Computed values

ordered MgS₀.₂₅Se₀.₅Te₀.₂₅ in Amm2
functional: HSE06@PBE
theoretical lowest direct band-gap energy E_dir: 2.642 eV

HfNb2TiO8 in Pm
functional: SevenNet-0 (machine-learned potential)
remark: without LO-TO splitting
highest-frequency Γ mode without LO–TO splitting: 656 cm^-1

K₂NaScF₆ in P4/mmm, +1.6% equibiaxial strain in (110)
functional: PBE
strain-induced change in total energy: 1.639 meV/atom
half-trace of the in-plane stress tensor (compression negative): 1.377 GPa

Ag₂CuSn in P2₁/m, -2.25% equibiaxial strain in (010)
functional: WC
average DOS within approximately ±0.2 eV of the Fermi level: 0.256 states/eV per atom

BaK2S2 in P-3m1, -0.5% uniaxial strain along [11-20]
functional: PBEsol
volume per atom: 31.6 Å^3/atom

Na₂H₄NiSe₂O₁₀ in P1̄
functional: PBE
remark: doubtful: the differences between the cells may be largely numerical noise or rounding
electron effective mass: 4.28 m0

cubic RbPbBr3 in Pm-3m, on the lattice of CsPbBr3
functional: PBEsol
shear modulus (VRH average): 7.99 GPa
polycrystalline Young's modulus (Hill): 21.26 GPa
stiffness matrix element C11: 51.05 GPa
stiffness matrix element C12: 5.86 GPa
stiffness matrix element C44: 3.27 GPa

Sn₂GeSe₃ in P3̄m1, +3% equibiaxial strain in (101̄0)
functional: PBEsol
theoretical band-gap energy: 0.00 eV

SrZrO₃ in Imma
functional: PBE
unit-cell edge length a: 5.869 Å
lattice constant b: 8.239 Å
unit-cell edge length c: 5.876 Å
mass density: 5.302 g cm⁻³
average nearest-neighbor distance: 2.193 Å
experiment: SrZrO3 (Pnma): density = 5.48 g/cm³

HfZr2N3 in P-3m1
functional: MACE-MPA-0 (machine-learned potential)
bulk elastic modulus: 258 GPa

ordered Hg₀.₅Zn₀.₅Se₀.₅Te₀.₅ in R3m
functional: MACE-MPA-0 (machine-learned potential)
remark: without LO-TO splitting
highest-frequency Γ mode without LO–TO splitting: 183 cm^-1

ordered W₀.₇₅Mo₀.₂₅O₃ in P4mm, -2% equibiaxial strain in (001)
functional: PET-OMat-S (machine-learned potential)
volume per atom: 14.0 Å^3/atom

NaSbBr4, sheet
functional: AM05
electron effective mass: 0.52 m0

MgNiCr4O8 in F-43m
functional: LDA
remark: doubtful
average DOS within approximately ±0.4 eV of the Fermi level: 0.616 states/eV per atom
spin polarization around the Fermi energy: 18.18 %

AuCl in P4₂/ncm
functional: LDA
stiffness matrix element C33: 22.48 GPa
stiffness matrix element C44: 8.79 GPa
Poisson's ratio νH in the Hill approximation: 0.342

FeCuO₄, atomically thin sheet
functional: PBE
net magnetic moment μ: 0.46 μB/atom

ScIn₂GaO₆ in R3, uniaxially strained by +2% along [11̄00], zero transverse strain
functional: PBE
electron effective mass: 0.28 m0

ordered Ge₁.₅Si₁.₅N₄ in Pm, +1.6% equibiaxial strain in (010)
functional: PET-MAD-S 1.6 (machine-learned potential)
strain-induced change in total energy: 8.582 meV/atom
half-trace of the in-plane stress tensor (compression negative): 7.455 GPa

HfSi₄C₅ in R3m
functional: PBE
mass density: 5.151 g cm⁻³
average nearest-neighbor distance: 1.913 Å
unit-cell edge length a: 3.141 Å
unit-cell edge length c: 39.71 Å
mean Hf-site bond distance (CN = 4): 2.253 Å

PbZn₄Se₅ in I4/mmm
functional: PBEsol
E_form: -0.35 eV atom⁻¹

ordered Hf₀.₅Zr₀.₅GeO₄ in I4̄
functional: HSE06@PBE
theoretical lowest direct band-gap energy E_dir: 6.229 eV

zincblende Si₀.₅Ge₀.₅, -1.5% equibiaxial strain in (001)
functional: PBEsol
volume per atom: 21.1 Å^3/atom

ordered Mg₀.₅Cd₀.₅In₂O₄ in F4̄3m
functional: HSE06@PBE
theoretical lowest direct band-gap energy E_dir: 2.983 eV

hollandite-type KRu₄O₈, uniaxially strained by -0.5% along [001]
functional: PBEsol
average DOS within approximately ±0.4 eV of the Fermi level: 0.716 states/eV per atom